Task: estimate the PET-OMAD-S (machine-learned potential) result for Ga₃AlAs₄ in Pmm2 (remark: without LO-TO splitting).
Answer: top optical phonon 354 cm-1